Computed values

| crystal | system | method | remark | result |
|---|---|---|---|---|
| diffusion of subsurface F toward the Ni/Si-terminated NiSi(010) surface | axis convention b < a < c, the least-bound F of an adlayer with θ(F) = 5.2 nm⁻² (3 per cell), other F atoms remaining on the surface, hop from the preferred site 2.15–4.3 Å deep to the preferred site 0–2.15 Å deep | BEEF-vdW + harmonic transition-state theory on rescaled rev-vdW-DF2 geometries and vibrations | not checked against measurements; a whole plane shifted sideways, so it may depend on the slab's size | log10 of the rate constant in s⁻¹ (200 °C) 3.9; log10 of the rate constant in s⁻¹ (300 °C) 5.5; log10 of the rate constant in s⁻¹ (400 °C) 6.6 |
| alpha-Al2O3 | F–C defect pair (F_O–C_O), charge +1, spin 1, about C1 symmetry, nucleus: O with 4 Al at 1.86 to 2.09 Å, 2.56 Å from the atom with the most spin | r2SCAN on HSE06 geometries | the ground state is unsure | quadrupole coupling eQVzz/h of ¹⁷O 2.51 MHz; net spin on the atom (in its Voronoi cell) 0.072 electrons |
| diffusion of the interstitial H in bulk B20 CoSi | - | RPBE | the same calculation in r2SCAN missed its lab check | migration barrier 0.86 eV |
| C substituting for Si close to the interface between SiO2 and 4H-SiC(11-20) | a-SiO2 side, 2.0 Å from interface 2, local coordination 1 C + 3 O | HISS | one site in one model; includes a wider rearrangement of the stack; not converged with the cell's size; its depth differs with its charge; the same calculation in HSE06 missed its lab check | effective correlation energy U (charge 0) 2.05 eV; effective correlation energy U (charge -1) 0.02 eV |
| amorphous phase of In-Ga-Zn-O with 3:1:2 cation stoichiometry | Zn atom (neighbours O at 1.91, 1.92, 2.00 and 2.03 Å; nearest metal Ga at 2.77 Å; 3.78 Å from the defect) at interstitial H (charge +1; as a hydroxyl; nearest metals Ga at 2.3 Å, In at 2.7 Å, In at 2.7 Å, In at 2.9 Å and In at 2.9 Å) | HSE06 ΔSCF on r2SCAN geometries | not checked against measurements; a learned potential made the glass; includes a lasting rearrangement of the glass; without the cell's charged background, about 0.2 eV higher per unit of positive charge | core-level Zn 2p binding-energy shift (relative to its element's mean in the defect-free film) -0.04 eV |
| amorphous phase of In-Ga-Zn-O with 10:1:1 cation stoichiometry | O atom (neighbours Zn at 1.86 Å (which has 3 O), In at 2.12 Å (4 O), In at 2.15 Å (6 O); 2.6 Å from the defect) at an O vacancy with one H 2.6 Å away (charge -1; as H on metal; the missing O was bonded to 3 In; the metals nearest to the vacant site are In at 1.9 Å, In at 2.2 Å, In at 2.3 Å, In at 2.9 Å and Zn at 3.2 Å) | LAK ΔSCF on r2SCAN geometries | not checked against measurements; a learned potential made the glass; it may ionize in a larger cell; metals trap two of the electrons, and in HSE06 such forms are almost never as stable as charge +1; without the cell's charged background, about 0.2 eV higher per unit of positive charge | core-level O 1s binding-energy shift (relative to its element's mean in the defect-free film) -0.65 eV |
| otherwise H-covered InN(0001) | reaction GaCl3(g) + NH2* → NH(GaCl2)* + HCl(g) (exchange with a surface group; the two bonds swap partners) at a surface In atom, H on three top atoms in four, a neighbouring In bears H, 1.30 nm² cell | RPBE//r2SCAN+rVV10 | not checked against measurements; other bonds change too; the saddle may be that of another motion; the surface rearranged as it relaxed | activation barrier (from an intermediate) 2.24 eV; transition-state energy (relative to the separated reactants) 0.46 eV; reverse barrier (from an intermediate) 1.05 eV; overall barrier (largest rise from any state to a later one, desorption included) 2.24 eV |
| protolytic cleavage of a ligand from PtF6 by (CH3)2NNH2 yielding Pt(CH3N(CH3)NH)F5 and HF in the gas phase | - | ωB97X-D3(BJ) | - | Pt-N distance (new bond in the first product) 1.93 Å; Pt-N Mayer bond order (new bond in the first product) 0.92; Hirshfeld charge on the Pt in the first product 0.72 e; H-F distance (new bond in the second product) 0.93 Å; H-F Mayer bond order (new bond in the second product) 0.97 |
| CO on hydroxylated MgO(111) (13.1 μ-OH per nm²) | not dissociated, surface concentration 1.09E14 cm-2 | r2SCAN+rVV10 | - | deformation energy of the surface 0.01 eV; deformation energy of the adsorbate 0.00 eV; interaction energy of the deformed adsorbate and surface -0.14 eV; nonlocal dispersion term of the adsorption energy -0.08 eV; zero-point energy change on adsorption 0.02 eV; highest harmonic wavenumber of the adsorbate 2183 cm-1 |
| NH2/H-terminated GaN(10-10) (one NH2 on each surface Ga, one H on each surface N) | band of the N-H stretch of weakly hydrogen-bonded NH bonded to three Ga (one mode per cell) at the reacting site after the step N-H* + HfCl4 → N-HfCl3* + HCl, cell covering 1.0 square nanometres | GGA-PBEsol | not checked against measurements; the product may have lower forms; rough, from few k-points | infrared intensity (per cell, summed over both in-plane directions) 88 km/mol |
| CO adsorbed on Ir(211) precovered with 5.5 O per nm² | 1.09 nm² cell | rev-vdW-DF2 | this method missed its lab check on clean surfaces | adsorption energy (negative if bound) -1.98 eV; change in adsorption energy from the clean surface (positive if weaker) 0.48 eV |
| SiH3CH3* dissociation to CH3* and SiH3* on the Si-terminated NbSi2(10-12) surface at a precoverage of 9.1 Cl nm⁻² | 1.53 nm² of surface per periodic cell | optB88-vdW//rev-vdW-DF2 | the same calculation in rev-vdW-DF2 missed its lab check on clean surfaces' barriers; the layer has a lower arrangement that the search missed; the surface itself rearranges; the layer rearranges into a lower form than its reference; the search may have missed a lower arrangement of the layer; may include a further rebuilding of the surface; the clean surface was searched harder than the layer; only an estimate, as no saddle converged; it binds differently on the clean surface | energy of the transition state less that on the clean surface, both relative to the gas 0.62 eV |